Calculated properties

ωB97M-V/SMD//B3LYP-D4 gives the second transition state for Ga–As bond cleavage in Ga(OH)2(H2O)-AsH2 (GaAs cluster model) by HF in aqueous solution (1 further explicit water, etchant at 1 mol/L, a path on which the metal first binds the new group; at this point: 3 H transfers) a Ga–As(leaving group) Wiberg bond index of 0.80, an IAO partial charge of the central Ga of 1.18 e and an IAO charge on the leaving As of 0.10 e.

PBEsol with a finer k-mesh on r2SCAN+rVV10 geometries gives a polar Pca2_1 HfO2(001) slab between the Ti faces of two TiN(111) electrodes shorted together (8 cation planes thick, rock-salt TiN strained to fit the film, abrupt single-domain model, polarization counted from cubic fluorite, with 1/2 O removed and 1/2 F added for each outermost cation at its top interface, polarized toward the top interface) (remark: the same calculation in HSE06 missed its lab check) an n-type SBH (polarization away from the interface) of 0.92 eV, a φBn at the interface where P points from the film into the electrode of 0.85 eV, a Φp (P pointing away from the interface) of 3.46 eV and a Schottky barrier for holes ΦBp (P toward the contact) of 3.53 eV.

r2SCAN + T-matrix and Boltzmann transport gives the point defect C_N in beta-silicon nitride (P6_3/m, no. 176) (Wyckoff 2c N site on the 3-fold axis, charge state +1, off-centre C, phonon–carrier scattering neglected, orientation-averaged) (remark: this method missed its lab check on dopants that give free carriers; the defect's scattering is probably a little low; this method makes the pure crystal's conductivity far too high) a lattice thermal conductivity (LTC) with 1 × 10^17 defects/cm^3 at T = 300 K of 205 W/(m K), a lattice thermal conductivity κL (300 K, 1e18 defects/cm³) of 204 W/(m K), a κ_lat(300 K) at a defect concentration of 1×10¹⁹ cm⁻³ of 193 W/(m K), a κ_latt(300 K) at a defect concentration of 1×10²⁰ cm⁻³ of 142 W/(m K) and a lattice thermal conductivity (LTC) with 1 × 10^21 defects/cm^3 at T = 300 K of 69.9 W/(m K).

HSE predicts that an O vacancy with added NH near the interface of SiO2 on relaxed Si0.25Ge0.75(001) (0.0 Å from interface 1 on the amorphous SiO2 side) (remark: one site in one model; the passivant doesn't stay bonded at the defect; its rebonding leaves an atom further out short of a bond) has a spin-only total magnetic moment of the supercell, charge state -2 of 0.00 Bohr magnetons.

r2SCAN+rVV10 predicts that tetragonal BaTiO3 (001) (space group P4mm) grown on SrO-terminated SrRuO3(001) and capped by SrO-terminated SrMoO3(001), in short circuit (17 cation planes thick, ending in TiO2, cubic perovskite SrRuO3 and cubic perovskite SrMoO3 strained to fit the film, abrupt single-domain model, polarized away from the top interface, planes counted from the interface that the polarization points away from) (remark: not checked against measurements) has an electronic density of states D(EF) in cation layer 7 of 1.8e-05 per eV per cation, an electronic density of states D(EF) in cation layer 8 of 2.1e-07 per eV per cation, an electronic density of states D(EF) in cation layer 9 of 4.6e-06 per eV per cation, an electronic density of states D(EF) in cation layer 10 of 1.7e-07 per eV per cation, an electronic density of states D(EF) in cation layer 11 of 2.8e-05 per eV per cation and an electronic density of states D(EF) in cation layer 12 of 1.8e-06 per eV per cation.

HSE06//r2SCAN+rVV10 gives the clean (2×2) adatom-reconstructed Si(111) surface, with rest atoms, after uptake of 5.2 Br atoms/nm² (1.53 nm² surface cell) (remark: a rebuilt layer, which a real surface needn't reach; r2SCAN+rVV10 missed its lab check on level shifts) a highest occupied state of the slab's upper half relative to the vacuum level of -5.90 eV and a lowest unoccupied state in the upper half of the slab, referenced to the vacuum level of -4.30 eV.

LAK on r2SCAN geometries gives a Ga atom (bonded to 5 O; to 4 O without the defect; 3.73 Å from the defect) at an O vacancy with one H 2.9 Å away (charge -1; as H on metal; the missing O was bonded to 2 In and 2 Ga; the metals nearest to the vacant site are Zn at 0.9 Å, In at 2.2 Å, In at 2.4 Å, Ga at 2.6 Å and Zn at 3.4 Å) in amorphous In-Ga-Zn oxide (In:Ga:Zn = 2:3:1) (remark: such values missed their lab check; a learned potential made the glass; metals trap two of the electrons, and in HSE06 such forms are almost never as stable as charge +1) a ⁷¹Ga NMR quadrupolar coupling parameter C_Q of 17.5 MHz.

r²SCAN predicts that In2O3 (Ia-3) with Ta on 1.56% of the In sites (4.8×10²⁰ cm⁻³) (periodic array of neutral dopants, site beside 6 O, at the undoped r2SCAN lattice, site symmetry 2, no spin-orbit coupling) (remark: not checked against measurements; another form is close in energy, and other methods may prefer it) has a doping-induced valence band edge shift (aligned at the host cores) of -0.035 eV, a spectral weight retained by the valence band edge of 93 %, a Ta character at the top of the valence band of 0.0 %, a CBM shift upon doping, with host-core alignment of -0.014 eV, a remaining spectral weight at the bottom of the conduction band of 99 % and a CBM weight on Ta of 0.4 %.

B3LYP-D4/C-PCM with no outer waters gives the [Hf(C4H3O5)(OH)3]²⁻ dianion in the aqueous phase (distorted octahedral, singlet, ligand bound by 1 alcohol O and 2 carboxyl O; ligand, in any protonation state: L-malate) a Hf–O bond length to the ligand's alcohol group of 2.081 Å, a bond distance from hafnium to the nearest carboxyl oxygen of the ligand of 2.237 Å, a maximum bond length d(Hf–O) to the ligand's carboxyl oxygen of 2.261 Å, a minimum Hf–OH bond distance of 2.042 Å and a Hf–OH bond length (max) of 2.050 Å.

HSE06-D3//r2SCAN+rVV10 predicts that atomic N adsorbed on AlN(10-10), with one NH2 on each top Al and one H on each top N (adsorbate density 1.08 nm^-2) (remark: not checked against measurements; at best metastable, as a reacted form is lower in r2SCAN+rVV10) has an adsorption energy, negative when adsorption is favourable of -0.11 eV and a ΔE_ads relative to ½ N2(g) of 4.79 eV.

GGA-PBEsol gives the band of the rock of CH2 bonded to C and Ir (mixed with the skeletal bend at C bonded to three C and Pt; one mode per cell) at the reacting site after the step Pt(MeCp)Me3 → C9H15Pt* + H* (Pt(MeCp)Me3 dissociates at a C-H bond of the ring's methyl) on O/Ir(111) at θ = 1/4 ML, fcc hollow sites, (2×2) (cell area 1.0 nm²) (remark: not checked against measurements; the product may have lower forms; less sure, as it couples to atoms that were held) an infrared band strength per cell for out-of-plane polarisation of 0.7 km/mol.

PBEsol ΔSCF on r2SCAN+rVV10 geometries gives a Ti atom (in C9H21O3Ti; bonded to 3 O, and to 2 O of the surface) of reacted Ti(OiPr)4 (split into C9H21O3Ti (on O and Zr) and C3H7O (on Zr)) on clean m-ZrO2(-111) (0.56 nm⁻² coverage) (remark: not checked against measurements; other products may be lower; less sure, as electrons probably drifted into a level that the hole pulls down; less sure for a transition metal in a compound) a core-level Ti 2p3/2 binding-energy shift (relative to Ti bonded to 4 O in gaseous Ti(OiPr)4) of 0.31 eV.

rev-vdW-DF2 predicts that Pt(111) with adsorbed H2O2 and no other surface species or termination layer (coverage 0.94 per nm², reacted: split into 2 × OH (on Pt), 1 O-O bond opened) (remark: the same calculation in r2SCAN+rVV10 missed its lab check; other products may be lower) has a reactive adsorption energy from the gas (negative if exothermic) of -2.44 eV.

r²SCAN predicts that the Al_Sc-Vac_O complex in cubic scandia (most stable geometry for each charge state) (remark: the supercell may bias an open shell's anisotropy; not checked against measurements) has a lowest (most negative or least positive) strain derivative of the formation energy among defect orientations, (001) biaxial tension, charge state +1, Fermi level at the valence band maximum of 62 meV/%, a biaxial strain coefficient of the defect formation energy ((001) plane, tensile positive), highest value over all orientations, charge state +1, Fermi energy at the valence-band edge of 111 meV/%, a rate of change of the formation energy with uniaxial-stress tensile strain along [110], q = +1, Fermi energy at the valence band edge, lowest value over orientations of 13 meV/% and a max. dE_f/dε over orientations (uniaxial stress ∥ [110], tensile ε > 0, q = +1, EF = E_VBM) of 61 meV/%.

PBE0-D3(BJ) on r2SCAN+rVV10 geometries gives the reaction Y-O + NH3 → Y-NH2 + H-O of one molecule with one Y-O bond in Y2O3 glass (for one 2.44 Å Y–O linkage taken as typical, its attacked Y having 6 bonds to O and its outgoing O bridging 4 Y at 100°, 106° and 142° to the linkage) (remark: a learned potential made the glass; the attacked bond doesn't fully break) a calculated zone-centre energy gap of the cell at the reaction's saddle point of 5.84 eV and a calculated cell bandgap at the Γ point after the reaction of 5.48 eV.

HSE gives a Si atom (bonded to 2 Si at 2.34 to 2.36 Å and 1 Ge at 2.49 Å; 2.1 Å from the defect's centre; 7.8 Å into the Si0.75Ge0.25 from the interface) at a Si vacancy (charge -1; spin moment 1 μB; 8.9 Å into the Si0.75Ge0.25 from the interface) in a stack of SiO2 on strained Si0.75Ge0.25(001) lattice-matched in plane to Si (remark: one small model of the interface; the alloy is an ordered stand-in) a Si IAO charge (ground state) of -0.07 e.

r2SCAN with semicore states gives an O atom (bonded to 4 Zn at 1.96 to 2.06 Å) in amorphous gallium-zinc oxide (1:5 Ga:Zn) (non-defective cell, melt-quench realization 7) (remark: such values missed their lab check; a learned potential made the glass) an oxygen-17 quadrupolar coupling C_Q of 3.55 MHz.

ωB97X-D3(BJ) predicts that the product complex of the gas-phase protolysis Ti(N(CH3)2)2Cl2 + HI → Ti(N(CH3)2)Cl2I + HN(CH3)2 (spin-zero state) has an entropy relative to the separated reactants at 298 K and 1 bar of -162.3 J/(mol K) and a Σq_Hirshfeld (atoms of reactant 1) of 0.05 e.

r²SCAN predicts that the H_i-O_i complex in hexagonal lanthana (charge +1, at a 6-fold site of O, C1 symmetry, local vibrational mode: the 2nd highest of 4, a bend or wag of H across its bond to O) has a fraction of the mode's kinetic energy localized on the defect's H atom of 0.99 and an angle between the c axis and the displacement of the defect H atom of 89 °.

ωB97M-V//r2SCAN+rVV10 gives the reaction Ba* + 2 F* + 2 Ga(NMe2)3(g) → Ba vacancy + Ba(NMe2)2(g) + 2 GaF(NMe2)2(g) at a top Ba atom (originally bonded to 7 F) on BaF2(111) (1.48 nm² surface cell) (remark: r2SCAN+rVV10 missed its lab check on which materials etch) a total reaction energy per atom removed of 8.27 eV.

HSE predicts that the Sr_Hf-Ta_Hf complex in ferroelectric orthorhombic hafnia (charge 0, spin 1/2, about C1 symmetry, nucleus: Ta with 7 O at 1.85 to 2.27 Å, part of the defect, 3.71 Å from the atom with the most spin) (remark: this charge is never the stable one; the electron may be partly the host's own) has a spin density integrated over the atom's Voronoi cell of 0.000 electrons.

rev-vdW-DF2 predicts that SiH4(ads) on Si-terminated t-MoSi2(112) (F precoverage = 16.9 nm⁻²) (surface cell area 1.24 nm²) (remark: the surface itself rearranges; the layer has a lower arrangement that the search missed; may include a further rebuilding of the surface) has a q_Bader(ads) of 0.03 e, a Δφ on adsorption of -0.10 eV and a highest harmonic wavenumber of the adsorbate of 2192 1/cm.

r²SCAN predicts that AlP (F-43m) with Si on 1.56% of the Al sites (3.8×10²⁰ cm⁻³) (periodic array of neutral dopants, at the undoped r2SCAN lattice, no spin-orbit coupling) (remark: not checked against measurements) has a doping-induced valence band edge shift (aligned at the host cores) of -0.012 eV, a spectral weight retained by the valence band edge of 98 %, a Si character at the top of the valence band of 0.1 %, a CBM shift upon doping, with host-core alignment of -0.037 eV, a remaining spectral weight at the bottom of the conduction band of 98 % and a CBM weight on Si of 2.4 %.

r2SCAN-D4//ωB97X-D3(BJ) gives the exit-channel complex of the protolysis Ru(OH)2F3(g) + H2O(g) → Ru(OH)3F2(g) + HF(g) (doublet state) (remark: not checked against measurements) an enthalpy relative to the separated reactants at 298 K of -77.4 kJ/mol.